DFT results

Formula, Symmetry, Case, Method, Remark, Substitution energy E_sub [eV]
BaCuRuAs2, I-4m2, "La substituting for Ba, 1 in 5", rSCAN, doubtful: it includes the strain energy of another functional's geometry, 0.0
cubic Laves phase LuAl2, Fd-3m, "Sr substituting for Lu, 1 in 8", PBEsol, -, 1.1
tetragonal FeLiP, #129, "Pt on the Fe site (PtFe), 1 in 8", PET-OMat-S (machine-learned potential), -, 0.1
orthorhombic CuAgAs2Te2, #31, "Se on the Te site (SeTe) (next to 3 Ag and 1 As), 1 in 8", AM05, doubtful: it includes the strain energy of another functional's geometry, -0.3
MgSeO, R3, "N substituting for O (site 2 of 2), 1 in 8", LDA, doubtful, 3.7
rammelsbergite (NiAs2), Pnnm, "Cu substituting for Ni, 1 in 8", PET-OMat-S (machine-learned potential), -, 1.1
rhombohedral AlRu4NbTi2, #166, "Zn on the Al site (ZnAl), 1 in 4", MACE-MPA-0 (machine-learned potential), -, 1.4
tetragonal Hf3C2N, #139, "Zr on the Hf site (ZrHf) (next to 2 C and 4 N), 1 in 15", revTPSS, doubtful: it includes the strain energy of another functional's geometry, 0.1